H2O2 adsorbed on hydroxylated m-HfO2(-111), 2.3 terminal + 2.3 bridging OH nm⁻², coverage 0.76 × 10¹⁴ cm⁻², molecular state / r²SCAN+rVV10 / shortest O_ads–Hf_surf bond distance: 2.30 angstrom / shortest O-H···O hydrogen bond length, from the adsorbate's H to the acceptor: 1.57 angstrom / largest adsorption-induced change in O-H bond length: 0.057 angstrom / largest O-O bond length change upon adsorption: -0.001 angstrom